compound; space group; system; theory; largest lasting magnetic moment of any d shell in the paramagnetic regime [μB]; largest instantaneous d-shell magnetic moment [μB]
Mn₂CrPd₆; Fmmm; -; PBEsol+DMFT; 4.080; 4.206
TaFeB; Cmcm; P = 8 GPa; PBEsol+DMFT; 1.563; 2.196